{"compound": "tetragonal Mo₅Si₃", "space_group": "I4/mcm, tetragonal", "system": "germanium dissolved at low concentration", "method": "r2SCAN meta-GGA", "remark": "it replaces Si", "ΔH_soln (at solute saturation) [eV]": 0.12, "volume change of the host lattice [Å³ per solute atom]": 2.0}
{"compound": "MnCu7", "space_group": "Fm-3m", "system": "dilute Se solute", "method": "r2SCAN meta-GGA", "remark": "it replaces Mn", "ΔH_soln (at solute saturation) [eV]": 1.87, "volume change of the host lattice [Å³ per solute atom]": 3.9}
{"compound": "hexagonal Ta₂N", "space_group": "P3̄1m, trigonal", "system": "indium dissolved at low concentration", "method": "r2SCAN meta-GGA", "remark": "it replaces Ta", "ΔH_soln (at solute saturation) [eV]": 2.85, "volume change of the host lattice [Å³ per solute atom]": 4.2}
{"compound": "tetragonal BiIn", "space_group": "P4/nmm, tetragonal", "system": "strontium dissolved at low concentration", "method": "r²SCAN+rVV10", "remark": "it replaces Bi", "ΔH_soln (at solute saturation) [eV]": 0.83, "volume change of the host lattice [Å³ per solute atom]": 4.3}
{"compound": "monoclinic MoTe₂", "space_group": "P2₁/m, monoclinic", "system": "ruthenium dissolved at low concentration", "method": "r²SCAN+rVV10", "remark": "it replaces Mo", "ΔH_soln (at solute saturation) [eV]": 0.60, "volume change of the host lattice [Å³ per solute atom]": 0.0}
{"compound": "hexagonal Ni₃N", "space_group": "P6₃22, hexagonal", "system": "dilute O incorporated on the N sublattice", "method": "r2SCAN meta-GGA", "ΔH_soln (at solute saturation) [eV]": 1.92, "volume change of the host lattice [Å³ per solute atom]": 2.0}
{"compound": "Cr2As", "space_group": "P-62m", "system": "dilute Si solute", "method": "r2SCAN meta-GGA", "remark": "it replaces As", "ΔH_soln (at solute saturation) [eV]": -0.26, "volume change of the host lattice [Å³ per solute atom]": -3.3}
{"compound": "tetragonal Fe2B", "space_group": "I4/mcm", "system": "dilute Mn solute", "method": "r2SCAN meta-GGA", "remark": "it replaces Fe", "ΔH_soln (at solute saturation) [eV]": 0.22, "volume change of the host lattice [Å³ per solute atom]": 1.2, "solute magnetic moment [μ_B]": 2.6}